Simulation summary

Crystal	Symmetry	Case	Method	Remark	Result
S2 Sc3 Si1	Immm	-1% biaxial strain in the (001) plane	r2SCAN+D3(BJ)	-	near-Fermi-level density of states (DOS, window half-width ≈ 0.2 eV) 0.286 states/eV per atom; strain energy 2.429 meV per atom; ⟨σ_∥⟩ (tension positive) -2.156 GPa
ordered BaIn2.5Al1.5	P-4m2	-	mTASK	doubtful	near-Fermi-level density of states (DOS, window half-width ≈ 0.2 eV) 0.234 states/eV per atom
V8 Zn1	I4/mmm	+0.5% uniaxial strain along [100]	DFT (r2SCAN)	doubtful: the average over energy may be far from the value at the Fermi level itself, and can even change the other way	near-Fermi-level density of states (DOS, window half-width ≈ 0.2 eV) 1.168 states/eV per atom
ordered MnSi0.5Ge0.5	P2_1	-1.6% biaxial strain in the (001) plane	DFT-PBEsol	-	near-Fermi-level density of states (DOS, window half-width ≈ 0.2 eV) 0.684 states/eV per atom; spin polarization near the Fermi level -41.17 %; maximum atom-resolved spin moment 1.044 μB; strain energy 8.691 meV per atom; ⟨σ_∥⟩ (tension positive) -7.335 GPa
ordered GaP0.2As0.8	R-3m	-	MS-PBEl	doubtful	near-Fermi-level density of states (DOS, window half-width ≈ 0.2 eV) 0.524 states/eV per atom
LaYP2	R-3m	-	DFT (LDA)	-	near-Fermi-level density of states (DOS, window half-width ≈ 0.2 eV) 0.116 states/eV per atom
Ca2 Ir1 Ni3 P4	P-4m2	at 4 GPa	hybrid DFT (HSE06)	doubtful: the cell isn't fully relaxed	near-Fermi-level density of states (DOS, window half-width ≈ 0.2 eV) 0.384 states/eV per atom
ordered Cd0.8Hg0.2S	R-3m	on the lattice of Pb4HgS5	vdW-DF	-	near-Fermi-level density of states (DOS, window half-width ≈ 0.2 eV) 0.383 states/eV per atom
CaEuFe4Si4	Cmmm	-	AM05+U	-	near-Fermi-level density of states (DOS, window half-width ≈ 0.2 eV) 0.974 states/eV per atom; spin polarization near the Fermi level -28.41 %; maximum atom-resolved spin moment 6.646 μB
Mn5 Ru1	P-62m	-	LDA (VWN)	-	near-Fermi-level density of states (DOS, window half-width ≈ 0.2 eV) 1.260 states/eV per atom
Au1 Mg1 Sb1	F-43m	-	TM	-	near-Fermi-level density of states (DOS, window half-width ≈ 0.2 eV) 0.173 states/eV per atom; average electron speed at the Fermi level 6.587 10⁵ m/s
Co1 Ge2	C2/m	-	HSEsol	-	near-Fermi-level density of states (DOS, window half-width ≈ 0.2 eV) 0.327 states/eV per atom
Se1 Zn1	P6_3/mmc	-	DFT (r2SCAN)	-	near-Fermi-level density of states (DOS, window half-width ≈ 0.2 eV) 0.078 states/eV per atom
La2Cu2AlGa5	Amm2	+2.4% uniaxial strain along [001]	hybrid DFT (HSE06)	-	near-Fermi-level density of states (DOS, window half-width ≈ 0.2 eV) 0.257 states/eV per atom; strain energy 2.032 meV per atom; σ (uniaxial, tension positive) 1.403 GPa
In1 N1 Ti2	R3m	-	vdW-DF2	-	near-Fermi-level density of states (DOS, window half-width ≈ 0.2 eV) 0.611 states/eV per atom; average electron speed at the Fermi level 2.474 10⁵ m/s
Ca3 Ce1 Pd4	P4/mmm	-	SOGGA	-	near-Fermi-level density of states (DOS, window half-width ≈ 0.2 eV) 1.090 states/eV per atom; spin polarization near the Fermi level 44.39 %; maximum atom-resolved spin moment 0.472 μB